Simulation summary

| Formula | Space group | Case | Method | Remark | Result |
|---|---|---|---|---|---|
| W2ZrMoTe8 | Pm | - | r2SCAN+D3(BJ)+SOC | - | calculated band-gap energy 0.00 eV |
| ordered Zr0.5Ti0.5Si | Pmn2_1 | (100)-oriented surface, 7.5 Å thick layer | WC | - | density of states within about 0.2 eV of the Fermi energy 0.594 states/eV per atom |
| rhombohedral diindium trioxide | - | Mo_In, on 1 of 12 sublattice sites | GGA-PBE | doubtful: the moment doesn't fit the electron count, so bands are partly filled on this k-mesh | total spin moment per cell 2.454 μB; max. atomic spin moment m_s 1.992 μB |
| ScLuO3 | C2/m | (001)-oriented surface, 11.7 Å thick layer | GGA-PBEsol | - | ionisation energy 6.05 eV |
| Sn2SiGeSe2S6 | - | nanosheet | PBEsol+D3(BJ) | - | enthalpy of mixing from the two-dimensional end members Sn2SiGeSe8 and Sn2SiGeS8 of the same structure type 0.662 meV/atom |
| Al5GaSe6 | - | nanosheet | PBE0@PBE | - | calculated band-gap energy 3.43 eV |
| hafnium(IV) selenide | P-3m1 | biaxially strained by -1% in the (0001) plane | PBE+D3(BJ) | - | calculated occupied-unoccupied gap 0.128 eV |
| SnSb2Te4 | R-3m | - | optB88-vdW | doubtful: the gap is so narrow that the bands may be crossed or inverted | calculated band-gap energy 0.09 eV |
| Rb5Sr2Bi3 | I4/mmm | (100) surface, 5.9 Å film | GGA-PBEsol | - | surface formation energy 0.23 J m⁻² |
| KInTe2 | I4/mcm | (101)-oriented surface, 8.3 Å thick layer | GGA-PBEsol | - | calculated band-gap energy 1.30 eV |
| Sn2Ge2Se2TeS | Pm | - | rVV10 | - | m_h* (harmonic average over directions) 0.294 m_e; Voigt–Reuss–Hill shear modulus 15.34 GPa; E_VRH 38.82 GPa; highest zone-center phonon frequency of the computed cell 271.5 cm^-1; energy of mixing ΔE_mix (reference states: SnGeSeTe and SnGeSeS, both in space group Pm) 23.75 meV/atom; ν_H 0.265 |
| PtSeTe | P3m1 | nanosheet, 2-layer stack | PBE+D3(BJ) | doubtful | density of states within about 0.2 eV of the Fermi energy 0.228 states/eV per atom |